DFT results

C diffusion along the coincidence-site-lattice interface between Cu(111) and Ta-terminated WC-structured TaN(0001) (matched at 4:3 surface cells, rotated by 30°, TaN strained by -0.6% and -0.6%) was studied in DFT (r2SCAN) (remark: this method missed its lab check; an idealized interface; some host atoms leave their sites in the lowest form), where its relative energy of interstitial C, referenced to the most stable C state there equals 0.00 eV.